First-principles data

formula; symmetry; method; result
CuFeO; P4/nmm; r²SCAN; mean spins with what they induce (Fe) 4 μB
Mg5Zn; P4/mmm; r²SCAN; "reflectance (450 nm) 91 %; reflectance (550 nm) 91 %; reflectance (633 nm) 91 %; reflectance (650 nm) 91 %"
NaO4RuSr; I4mm; r²SCAN; "nearest neighbours (Ru–O) 1.88 Å; nearest neighbours (Na–O) 2.39 Å; nearest neighbours (Sr–O) 2.39 Å"
H4HfV2; I4_1/a; r²SCAN; states at the Fermi level 0.44 per eV per atom
C18H13FO2; P2_1; r2SCAN+rVV10; formation energy -0.17 eV/atom
BaCl8H2Zr; P-1; r2SCAN+rVV10 shifted to the HSE06 gap; "onset of direct absorption at 1 per μm 4.88 eV; theoretical onset above band gap 0.26 eV; onset of direct absorption at 10 per μm 5.03 eV; direct absorption at 589 nm 0.00 per μm; efficiency of an ideal solar cell 0.5 μm thick by direct absorption 0.0 %"
Cl8Li2SnU; P-1; r2SCAN+U; site moments (U) 1.87 μB
Nb2O2F3; C2/c; r²SCAN; "electron density of states mass 2.3 m_e; effective density of conduction states at 300 K 8.8e+19 per cm³; distance to the next conduction band of its spin 0.04 eV; hole mass 1.8 m_e; hole density of states mass 3.1 m_e; effective density of valence states at 300 K 1.4e+20 per cm³"
CLi2O7PSb; P2_1/m; r²SCAN; distance to the next valence band 0.00 eV
Cs3Na2UCl9; P-3m1; r2SCAN+U; net magnetic moment 0.13 μB/atom
YbSc2Bi; Cmcm; r2SCAN+rVV10; states at the Fermi level 0.64 per eV per atom
F19Fe10O; P1; r2SCAN+U; "energy above hull 15 meV/atom; density 4.28 g/cm³"
C12H10N10Zn; P-1; r2SCAN+rVV10; "mean Bader charge (Zn) 1.27 e; mean Bader charge (C) 0.37 e; mean Bader charge (N) -0.70 e; mean Bader charge (H) 0.13 e"
Ag2Cd3Cl8; C2/m; r2SCAN+rVV10; mean electron effective mass 0.35 m_e
Pd12GaSb3; P4/mmm; r²SCAN; formation energy -0.40 eV/atom
Cl6CuPbRb; C2; r2SCAN+rVV10; volume 30.0 Å³/atom